crystal  symmetry  system  method  result
intermetallic Ag3Zn3Al2  #12  (010)-oriented surface, thickness t = 6.9 Å  DFT (r2SCAN)  surface energy 0.82 J/m²
niobium sulfide NbS2  #187  2D form, 1L  r²SCAN+rVV10  work function 6.23 eV